Simulation summary

When C substituting for Ga near the interface of Al2O3 with the cation-terminated In0.5Ga0.5As(001) surface (2.9 Å into the In0.5Ga0.5As from interface 1, the upper cation-terminated (001) face of In0.5Ga0.5As against Al2O3) is calculated with DFT (r2SCAN) (remark: one site in one model; one charge is only metastable; includes a wider rearrangement of the stack; the defect moves or rebonds away from this site; the same calculation in HSE06 missed its lab check), the thermodynamic charge transition level ε(+2/+1) referenced to the In0.5Ga0.5As valence band maximum is -0.33 eV, the thermodynamic charge transition level ε(+1/0) referenced to the In0.5Ga0.5As valence band maximum is 0.54 eV, the thermodynamic charge transition level ε(+1/-1) referenced to the In0.5Ga0.5As valence band maximum is 0.61 eV and the thermodynamic charge transition level ε(0/-1) referenced to the In0.5Ga0.5As valence band maximum is 0.69 eV.